According to r²SCAN, the (110) surface of Ir5Rh4Co (space group P4/mmm) (7.6 Å film) has a density of states within about 0.2 eV of the Fermi level of 1.444 states/eV per atom, a spin polarisation near the Fermi level of -6.51 % and a largest spin moment on one atom of 2.167 μB.

According to r²SCAN, a substitutional indium impurity at the molybdenum site (site 1 of 2) in Mo2S8SnV (space group #156) (1 in 6) (remark: doubtful: it includes the strain energy of another functional's geometry) has a substitution energy of 3.92 eV.

According to HSE06, LaN2(010) surface (space group #15) (6.1 Å film) (remark: doubtful: it includes the strain energy of another functional's geometry) has a surface energy of 0.81 J/m2.

At the r2SCAN+rVV10 level, a sheet of ordered InSe0.75S0.25 (remark: doubtful) shows an electron affinity of 4.30 eV.

At the r2SCAN-L level, Ag2BaS2SiTe2 (space group #5) shows a hole mass (harmonic mean over directions) of 0.507 m_e.

At the HSE06 level, Ga2In2PSb3(11-20) surface (space group #156) (8.7 Å film) shows a calculated band gap of 1.53 eV.

At the PET-OMAD-S (machine-learned potential) level, a substitutional indium impurity at the calcium site (site 1 of 2) in Ca2O6TeZn (space group #146) (1 in 6) shows a substitution energy of 3.65 eV.

According to r2SCAN+D3(BJ), Al3As2P(10-10) surface (space group #186) (6.9 Å film) has a surface energy of 0.93 J/m2.

At the TASK level, the (11-20) surface of Sr2Au2PAs (space group P-6m2) (8.8 Å film) shows an electron affinity of 2.32 eV.

At the r²SCAN level, W substituting for Ti in LaTiAlGe2 (space group I-4m2) (1 in 5) shows a lattice constant a of 4.085 Å, a lattice constant c of 12.09 Å, a mean distance from the doped site to its 8 nearest neighbours of 2.720 Å and a change in volume per atom of -0.745 %.

At the HSE12s level, α-FHoS(100) surface (3.7 Å film) shows an electron affinity of 2.74 eV.

At the PBEsol level, a neutral cobalt-on-tantalum antisite (site 2 of 2) in ordered Ta0.75Nb0.25Co3 (space group #187) (48-atom cell, from the pure elements) shows a formation energy of 2.29 eV.